DLPNO-CCSD(T)/CBS//B3LYP-D4 plus ωB97M-V/SMD solvation with no outer waters and a literature proton hydration energy predicts that the reaction [Ag(HSO$_{4}$)(H$_{2}$O)$_{3}$](aq) ⇌ [Ag(SO$_{4}$)(H$_{2}$O)$_{3}$]⁻(aq) + H⁺(aq) (ligand, in any protonation state: sulfate) (remark: the same calculation in ωB97M-V/SMD missed its lab check; the method's mean absolute error on like measurements is 4.4 log units; a structure keeps a stray imaginary mode) has a pK_a at 25 °C of 2.8.